When an O atom (bonded to 1 Ga and 2 Zn; to 1 Ga and 3 Zn without the defect; 2.85 Å from the defect) at an O vacancy (charge 0; the missing O was bonded to 1 Ga and 3 Zn; nearest metals Zn at 1.7 Å, Ga at 1.8 Å, Zn at 2.2 Å, Zn at 3.3 Å and Zn at 3.5 Å) in amorphous InGaZnO₄ with a low mass density of 5.53 g cm⁻³ is calculated with DFT-r2SCAN (remark: such values missed their lab check; a learned potential made the glass), the electric quadrupole coupling constant C_Q of the O-17 nucleus is 4.35 MHz and the electric field gradient asymmetry parameter is 0.06. When the reaction N-H* + SiH3(NiPr2) → N-SiH3* + HNiPr2 (first ligand exchange) on SiO₂(101) (α-cristobalite, 4.9 NH₂/nm²) (cell area 1.63 nm²) is calculated with r2SCAN+rVV10 (remark: the surface is metastable, as it has a lower form), the new Si-N bond length in the product is 1.72 Å. We ran r2SCAN+rVV10 on the removal of one surface atom as SiCl(g) on Cl-exchanged Si(110):H (one H per top Si atom) with 4.8 H per nm² converted to Cl (1.25 nm² supercell) (remark: not checked against measurements; an upper bound) and found that its energy required for removal at the least strongly held site found, any ligands being taken from the surface is 5.55 eV. When the reaction MeSH → SMe* + H* (by S-H scission; MeSH = methanethiol) on amorphous HfO₂ with 6.7 OH/nm² (lateral cell area 1.19 nm², under 10 Pa of gas) is calculated with transition-state theory on ωB97M-V//r2SCAN+rVV10 (remark: r2SCAN+rVV10 missed its lab check on sticking probabilities; one patch of a glass that a learned potential made; other bonds change too; with estimated vibrations), the log10 of the surface reaction rate constant relative to the adsorbed state, k in s⁻¹, T = 250 °C is 7.8. We ran optB88-vdW//rev-vdW-DF2 on the SiH₄ adsorbate on Ru(0001) precovered with acetylacetonate (acac) at an areal density of 2.5 nm⁻² (1.59 nm² cell, acac: acetylacetonate) (remark: the same calculation in rev-vdW-DF2 missed its lab check on clean surfaces; an adsorbed state may be short-lived; only a state on top of the layer, and a chemisorbed one may have been missed; it may split as it lands) and found that its adsorption energy, with more negative values meaning stronger binding is -0.32 eV. We ran r2SCAN+rVV10//rev-vdW-DF2 on MoOBr₃* → MoBr₃* + O* on Mo(110) (remark: the same calculation in rev-vdW-DF2 missed its lab check; a reactant or product has no intact minimum; further bonds break past the saddle) and found that its transition-state energy relative to the adsorbed reactant is 0.72 eV.